formula  symmetry  theory  result
Ti2Nb2O9  Pmmn  r²SCAN  formation energy -3.0 eV atom⁻¹
(100) Ba2 Hf1 O6 Ta1 surface  Fm-3m, no. 225  r²SCAN  surface energy per unit area 1.2 J m⁻²